AgY [Pm-3m, #221] by PBEsol+SOC => DOS near EF (about ±0.2 eV) 0.654 states/eV per atom, average Fermi velocity 5.362 10⁵ m/s
ordered Zr0.5Ti0.5S2 [P-4m2, #115] by HSE06+D3(BJ) => theoretical smallest valence-to-conduction band gap at the same k-point 1.158 eV